| Compound | Symmetry | Case | Theory | Remark | Theoretical band gap [eV] |
|---|---|---|---|---|---|
| CuPd$_{12}$PtV$_2$ | I4/mmm, #139 | - | DFT-HSE06 | - | 0.00 |
| (101)-oriented Au$_2$CuSc$_3$ surface | P4/mmm, #123 | 9.4 Å thick | r2SCAN+SOC | - | 0.00 |
| Cu$_4$HfSi$_8$Ti$_2$Zr | I4mm, #107 | - | vdW-DF3-opt2 | - | 0.00 |
| (010)-oriented B$_2$GdRu$_2$ surface | Fddd, #70 | 6.7 Å thick | DFT-HSE06 | - | 0.00 |
| MoNi2Si3 | R3m | (11-20) surface, 3.7 Å film | DFT-HSE06 | - | 0.00 |
| In$_2$NiPdSr$_2$ | Pmn2$_1$, #31 | - | DFT-HSE06 | - | 0.00 |
| MoPdPt | - | (110) film, roughly 11 angstroms thick, using the ordered phase's crystallographic axes, outermost palladium atoms replaced by silver | DFT-HSE06 | - | 0.00 |
| Ag13In2 | P-1 | - | DFT-PBEsol | - | 0.00 |
| (001)-oriented Mo$_6$VW$_5$ surface | Immm, #71 | 19.9 Å thick | DFT-HSE06 | - | 0.00 |
| Cr$_2$V$_3$ | I4/mmm, #139 | - | DFT-HSE06 | - | 0.00 |
| NbRu$_4$Ti$_3$ | P4/mmm, #123 | - | DFT-HSE06 | - | 0.00 |
| (100)-oriented Al$_4$AsInP$_4$ surface | Imm2, #44 | 7.9 Å thick | DFT-HSE06 | - | 1.86 |
| As$_2$CaCu$_2$ | P4/nmm, #129 | - | HSEsol | - | 0.00 |
| BiGaInSb | I2$_1$2$_1$2$_1$, #24 | - | DFT (LDA) | - | 0.00 |
| Na3Li2SbO5 | Cm | - | DFT-HSE06 | - | 3.89 |
| (110)-oriented Co$_4$Ni$_3$Ru surface | Pmm2, #25 | 4.1 Å thick | DFT-r2SCAN | - | 0.00 |
| (100)-oriented HfNiRhZn surface | I$\bar{4}$m2, #119 | 4.0 Å thick | AM05 | - | 0.00 |
| (110)-oriented InTa$_3$ surface | P4/mmm, #123 | 9.6 Å thick | DFT-PBEsol | - | 0.00 |
| (110)-oriented Nb$_3$Ta$_8$ surface | C2/m, #12 | 4.4 Å thick | DFT-HSE06 | - | 0.00 |
| BiClF$_2$ | - | (001) film, roughly 14 angstroms thick, using the ordered phase's crystallographic axes, outermost fluorine atoms replaced by hydrogen | DFT-r2SCAN | - | 2.31 |
| Ba1 Ca1 O6 Ru1 Sr1 | F$\bar{4}$3m | - | PBEsol+SOC | not the ground state | 0.00 |
| InSe3 | P1 | sheet, 2 layers | r2SCAN+D3(BJ) | - | 0.92 |
| (11$\bar{2}$0)-oriented CsKNa$_2$Te$_2$ surface | P$\bar{3}$m1, #164 | 10.7 Å thick | sX-LDA | - | 2.00 |
| NiRh$_3$ | Pmmm, #47 | - | HSEsol | - | 0.00 |
| TaFe | Pm-3m | (110) surface, 6.4 Å film | DFT-HSE06 | - | 0.00 |
| As$_4$Ga$_3$In$_3$P$_2$ | C222, #21 | - | DFT-HSE06 | - | 0.99 |
| MgTe (magnesium telluride) | - | (010) film, approximately 14 Å thick, with Se on the outermost Te sites | DFT-PBEsol | - | 1.99 |
| SiSbSe3 | R-3 | - | HSE06+D3(BJ) | - | 0.84 |
| (11$\bar{2}$0)-oriented CrFrSe$_2$ surface | R$\bar{3}$m, #166 | 5.8 Å thick | DFT-PBEsol | - | 0.00 |
| LiFeSnPbO6 | R3 | - | DFT-r2SCAN | doubtful: the run may have ended in a false, metastable or unconverged electronic or spin state | 0.00 |
| (001)-oriented FeRbS$_2$ surface | C2/c, #15 | 4.8 Å thick | DFT-PBEsol | doubtful: the gap is so narrow that the bands may be crossed or inverted | 0.08 |
| (010)-oriented Ba$_2$PdPt surface | P2$_1$/m, #11 | 6.9 Å thick | DFT-HSE06 | doubtful: the gap is so narrow that the bands may be crossed or inverted | 0.10 |